Formula  Case  Method  Remark  Enthalpy at 298 K relative to the separated reactants [kJ/mol]
encounter complex in the gas-phase silyl-transfer reaction between InCl₃ and Si₂Cl₆ yielding In(SiCl₃)Cl₂ and SiCl₄  S = 0  ωB97M-V//ωB97X-D3(BJ)  not checked against measurements  -29.8
intermediate of the gas-phase silylation Mo(N(CH3)2)4 + SiH2Cl2 → Mo(N(CH3)2)3(SiHCl2) + HN(CH3)2  singlet spin state, no reacting bonds other than Mo–N (old) and H–N (new)  PW6B95-D3(BJ)//ωB97X-D3(BJ)  not checked against measurements  59.3
pre-reactive complex for the protonolysis reaction TaH₂F₃ + H₂ → TaH₃F₂ + HF in the gas phase  S = 0  PBE0-D3(BJ)//ωB97X-D3(BJ)  not checked against measurements  -29.8
pre-reactive complex for the protonolysis reaction Sc(OH)Br₂ + H₂O → Sc(OH)₂Br + HBr in the gas phase  S = 0  PBE0-D3(BJ)//ωB97X-D3(BJ)  not checked against measurements  -111.0
reactant complex of the gas-phase reaction MoO2(acac)2 + SiH3NHSiH3 → MoO2(N(SiH3)2)(acac) + Hacac  singlet; second reactant: a molecular model of an imide bridge; surface modeled: silicon nitride; Hacac: acetylacetone (enol), acac: acetylacetonate  ωB97M-V//ωB97X-D3(BJ)  not checked against measurements  -37.3
association complex formed by W(CH₃)₆ and Zn(C₂H₅)₂ in the gas phase before they exchange ligands to yield W(C₂H₅)(CH₃)₅ and Zn(C₂H₅)(CH₃)  S = 0  PW6B95-D3(BJ)//ωB97X-D3(BJ)  not checked against measurements  -24.7
product complex of the gas-phase ligand exchange Rh(acac)(cod) + Al(CH3)2Cl → Rh(cod)Cl + Al(acac)(CH3)2  singlet; acac: acetylacetonate, cod: 1,5-cyclooctadiene  r2SCAN-D4//ωB97X-D3(BJ)  not checked against measurements  -147.8
product complex of the vapor-phase ligand redistribution Ta(CH₃)Cl₄ + Al(CH₃)₃ → Ta(CH₃)₂Cl₃ + Al(CH₃)₂Cl  S = 0  r2SCAN-D4//ωB97X-D3(BJ)  not checked against measurements  -88.3
the product complex of the gas-phase ligand exchange V(N(CH3)2)4 + AlCl3 → V(N(CH3)2)3Cl + Al(N(CH3)2)Cl2  doublet  ωB97M-V//ωB97X-D3(BJ)  not checked against measurements  -188.4
product complex of the gas-phase silylation ScCp2Cl + SiH4 → Sc(SiH3)CpCl + CpH  S = 0  r2SCAN-D4//ωB97X-D3(BJ)  not checked against measurements  117.3
the reactant complex of the gas-phase ligand exchange MoBr4 + SiH2Cl2 → MoHBr3 + SiHBrCl2  triplet  PW6B95-D3(BJ)//ωB97X-D3(BJ)  not checked against measurements  -12.7
pre-reactive complex for the protonolysis reaction SnClF + HF → SnF₂ + HCl in the gas phase  S = 0  r2SCAN-D4//ωB97X-D3(BJ)  not checked against measurements  -40.5
product complex of the vapor-phase ligand redistribution VCl₄ + Zn(C₂H₅)₂ → V(C₂H₅)Cl₃ + Zn(C₂H₅)Cl  S = 1/2  ωB97M-V//ωB97X-D3(BJ)  not checked against measurements  -111.4
product complex of the gas-phase silylation Cu(iPr-amd) + SiH2Cl2 → Cu(SiHCl2) + HiPr-amd  singlet; HiPr-amd: N,N'-diisopropylacetamidine, iPr-amd: N,N'-diisopropylacetamidinate  r2SCAN-D4//ωB97X-D3(BJ)  not checked against measurements  -211.1
pre-reactive complex for the protonolysis reaction TaBr₅ + CH₃SH → Ta(CH₃S)Br₄ + HBr in the gas phase  S = 0  r2SCAN-D4//ωB97X-D3(BJ)  not checked against measurements  -67.9
the product complex of the gas-phase protolysis Rh(Me-amd)(CO)2 + HBr → RhBr(CO)2 + HMe-amd  singlet; HMe-amd: N,N'-dimethylacetamidine, Me-amd: N,N'-dimethylacetamidinate  PW6B95-D3(BJ)//ωB97X-D3(BJ)  not checked against measurements  -151.6